| crystal | symmetry | method | calculated mismatch between 1.7 eV and the gap by G0W0 with spin-orbit coupling [eV] |
|---|---|---|---|
| alpha-CdP₂ | - | derived from G0W0@r2SCAN (with r2SCAN's spin-orbit coupling added) | 0.45 |
| NaSnAs | P63mc | derived from G0W0@r2SCAN (with r2SCAN's spin-orbit coupling added) | 0.76 |
| demicheleite-(I) (BiSI) | - | derived from G0W0@r2SCAN (with r2SCAN's spin-orbit coupling added) | 0.20 |
| BaZnAsH | #156 | derived from G0W0@r2SCAN (with r2SCAN's spin-orbit coupling added) | 0.20 |
| KSnAs | #186 | derived from G0W0@r2SCAN (with r2SCAN's spin-orbit coupling added) | 0.32 |
| chalcopyrite CdSnP₂ | #122 | derived from G0W0@r2SCAN (with r2SCAN's spin-orbit coupling added) | 0.59 |
| Ba₃Zn₂As₂O₂ | #166 | derived from G0W0@r2SCAN (with r2SCAN's spin-orbit coupling added) | 0.18 |
| BaCdSbH | #164 | derived from G0W0@r2SCAN (with r2SCAN's spin-orbit coupling added) | 0.44 |
| KGeSiH | #186 | derived from G0W0@r2SCAN (with r2SCAN's spin-orbit coupling added) | 0.71 |
| CsMg₂BiH₂ | #164 | derived from G0W0@r2SCAN (with r2SCAN's spin-orbit coupling added) | 0.26 |
| SbSeBr | #156 | derived from G0W0@r2SCAN (with r2SCAN's spin-orbit coupling added) | 0.36 |
| MgGeP₂ | #115 | derived from G0W0@r2SCAN (with r2SCAN's spin-orbit coupling added) | 0.44 |
| chalcopyrite ZnSnP₂ | - | derived from G0W0@r2SCAN (with r2SCAN's spin-orbit coupling added) | 0.06 |